Simulation summary

Ni3Fe2Mn (010) surface in Amm2, 3.4 Å slab by HSE06 (remark: doubtful: it includes the strain energy of another functional's geometry) → surface energy 1.59 J/m2
AlMnB (010) surface in C2/m, 7.3 Å slab by r²SCAN+rVV10 (remark: doubtful: it includes the strain energy of another functional's geometry) → surface energy 2.31 J/m2
LaK3Br6 (11-20) surface in R-3, 8.2 Å slab by HSE06 → surface energy 0.14 J/m2
NiCo2Mo3Si3 (11-20) surface in P3m1, 3.8 Å slab by r2SCAN → surface energy 1.87 J/m2
Al2SSe2 (100) surface in Imm2, 11.4 Å slab by SCAN (remark: doubtful: it includes the strain energy of another functional's geometry) → surface energy 0.51 J/m2
ordered PbS0.2Se0.4Te0.4 (100) surface in Immm, 8.8 Å slab by PET-OMat-S (machine-learned potential) → surface energy 0.20 J/m2
V2MoB4 in Immm, (100) surface, 7.5 Å film by PBEsol → surface energy 3.80 J/m2
RhMoTaTi (110) surface in F-43m, 6.6 Å slab by r²SCAN+SOC → surface energy 2.77 J/m2
Zn2MoHf2 (100) surface in Cmmm, 3.6 Å slab by BEEF-vdW (remark: doubtful: it includes the strain energy of another functional's geometry) → surface energy 1.76 J/m2
Mn3BaAs3 (10-10) surface in P63/m, 15.0 Å slab by HSE06 (remark: doubtful: it includes the strain energy of another functional's geometry) → surface energy -0.14 J/m2
SrCuO4 in P-1, (001) surface, 18.4 Å film by LDA+U (remark: doubtful: it includes the strain energy of another functional's geometry) → surface energy 0.90 J/m2
SnHfSr2O6 (100) surface in I4/m, 8.5 Å slab by PBEsol → surface energy 1.31 J/m2
Cu2SiS3 (100) surface in Cmc21, 16.2 Å slab by HSEsol (remark: doubtful: it includes the strain energy of another functional's geometry) → surface energy 0.24 J/m2
YGe (001) surface in I41/amd, 10.6 Å slab by r2SCAN → surface energy 0.98 J/m2
AlGaCu (100) surface in P4/nmm, 10.2 Å slab by PET-OMat-S (machine-learned potential) → surface energy 1.05 J/m2
Cu3Ni2Pt (11-20) surface in P-6m2, 3.9 Å slab by SevenNet-0 (machine-learned potential) → surface energy 1.72 J/m2